Calculated properties

crystal  system  theory  remark  activation barrier from the adsorbed state [eV]  TS energy vs. separated reactants [eV]  reverse activation energy [eV]  max(E_j − E_i) over all states i and later states j of the reaction path [eV]
clean Si0.75Ge0.25(001)-2×1, strained to the lattice of Si (−1.0%)  reaction SiH2Cl2(g) → SiHCl2* + H* (dissociative adsorption; SiHCl2 goes to the Ge atom and H to the Si atom) at the two atoms of one dimer (bare Si and bare Ge), 2.36 nm² cell  RPBE//r²SCAN+rVV10  r2SCAN+rVV10 missed its lab check on barriers; one random arrangement of the alloy  0.49  0.67  1.79  0.67